First-principles data

compound, space group, case, theory, E_f [eV]
half-Heusler ScNiSb, F-43m, "Sc_Ni^{0} center, 24-atom cell, chemical potentials of the pure elements", DFT (PBEsol), 4.43
trigonal Si3C, P3m1, "C_Si^{0} center (site 3 of 9), 36-atom simulation cell, C-rich chemical potentials", DFT (PBEsol), -0.59